- cobalt orthogermanate (R-3m), for T = 300 K: r2SCAN+U lattice contribution to the thermal conductivity 23 W/mK, lattice thermal conductivity without isotope scattering 23 W/mK, polycrystalline lattice thermal conductivity (100 nm grain size) 11 W/mK, thermal diffusivity α (lattice only) 7.4 mm²/s, isochoric volumetric heat capacity 3.05 MJ/(m³ K), heat-capacity-weighted anharmonic linewidth-to-frequency ratio in percent 1.4
- Gd2OSe2 (Pnma), for T = 600 K: r2SCAN cubic anharmonicity of the forces at classical thermal amplitudes as a percentage of the harmonic term 23, percentage contribution of four-phonon processes to the scattering of heat-carrying phonons 10, tunnelling contribution as a percentage of thermal conductivity 13
- Cd2STe (I-42d), for T = 300 K: r2SCAN+rVV10 single-grain lattice thermal conductivity κl (a axis, 100 nm grain) 1.9 W/mK, lattice contribution to the thermal conductivity along b within one grain of size 100 nm 1.9 W/mK, single-grain lattice thermal conductivity κl (c axis, 100 nm grain) 1.7 W/mK
- Ag2F7GaMg weberite, n-type carriers: HSE06+SOC peak relaxation-time-normalized power factor at room temperature 3.1 ×10¹⁰ W/(m K² s), peak relaxation-time-normalized power factor at 600 K 8.6 ×10¹⁰ W/(m K² s), peak relaxation-time-normalized power factor at 900 K 15 ×10¹⁰ W/(m K² s)
- Sr2ZnZrS5 (Cmc21), holes: HSE06+SOC Seebeck coefficient S at T = 900 K and doping concentration 1e+18 cm⁻³ 683 μV K⁻¹, Seebeck coefficient S at T = 900 K and doping concentration 1e+19 cm⁻³ 485 μV K⁻¹, Seebeck coefficient S at T = 900 K and doping concentration 1e+20 cm⁻³ 293 μV K⁻¹, Seebeck coefficient S at T = 900 K and doping concentration 1e+21 cm⁻³ 130 μV K⁻¹
- NOSe2Tb3 (C2/m): r2SCAN vibrational free energy at 50 K 41 meV/atom, vibrational free energy at 100 K 37 meV/atom, vibrational free energy at 200 K 20 meV/atom, vibrational free energy at 298 K -8 meV/atom, vibrational free energy at 600 K -132 meV/atom, vibrational free energy at 1000 K -355 meV/atom
- NdPd3S4 (Pm-3n): r2SCAN largest phonon frequency in the Brillouin zone 353 cm⁻¹, phonon band center 196 cm⁻¹, θD (from mean phonon frequency) 376 K, largest phonon band gap 7 cm⁻¹, zero-point energy (ZPE) 36.4 meV/atom, constant-volume specific heat (Cv, 298 K) 0.308 J g⁻¹ K⁻¹
- Ca2AgTaO6 (P21/m), electrons: HSE06+SOC Seebeck coefficient S at room temperature and doping concentration 1e+18 cm⁻³ -555 μV K⁻¹, Seebeck coefficient S at room temperature and doping concentration 1e+19 cm⁻³ -359 μV K⁻¹, Seebeck coefficient S at room temperature and doping concentration 1e+20 cm⁻³ -176 μV K⁻¹, Seebeck coefficient S at room temperature and doping concentration 1e+21 cm⁻³ -63 μV K⁻¹
- GeO8Sn3 (Immm), n-type carriers: PBEsol on HSE06 bands energy of the highest-frequency phonon mode 98 meV
- O12Sc6Te (R-3), for T = 600 K: r2SCAN 50% thermal conductivity accumulation frequency at 100 nm grain size 92 cm⁻¹, 90% thermal conductivity accumulation frequency at 100 nm grain size 331 cm⁻¹
- CO5Sb2 (Cm): r2SCAN+rVV10 and r2SCAN (remark: signs depend on the cell's orientation) d31 coefficient 5.9 pC/N, d32 coefficient -7.2 pC/N, d33 coefficient 52.0 pC/N, d35 coefficient -32.2 pC/N
- dolomite-type B2CaO6Sn: r2SCAN root-mean-square displacement of Ca along one axis at 0 K 0.047 Å, root-mean-square displacement of Sn along one axis at 0 K 0.031 Å, root-mean-square displacement of B along one axis at 0 K 0.051 Å, root-mean-square displacement of O along one axis at 0 K 0.055 Å
- Ca2Sb2Sr (P-3m1), for T = 600 K: r2SCAN+rVV10 50% thermal conductivity accumulation frequency at 100 nm grain size 53 cm⁻¹, 90% thermal conductivity accumulation frequency at 100 nm grain size 87 cm⁻¹
- GaLaOSe2 (Pca2_1): r2SCAN powder d_eff 7.21 pm/V, d_max for E(2ω) ∥ E(ω) 16.9 pm/V, Miller's delta 0.048 pm/V
- CdMgTe2 (Pmn2_1), n-type carriers: r2SCAN+SOC Seebeck coefficient S at T = 600 K and doping concentration 1e+18 cm⁻³ -356 μV K⁻¹, Seebeck coefficient S at T = 600 K and doping concentration 1e+19 cm⁻³ -173 μV K⁻¹, Seebeck coefficient S at T = 600 K and doping concentration 1e+20 cm⁻³ -62 μV K⁻¹
- Ag2HgSiTe4 (I-42m): r2SCAN+rVV10 u_rms of Te along c at 298 K 0.140 Å, √⟨u_⊥c²⟩ of Te at 298 K 0.145 Å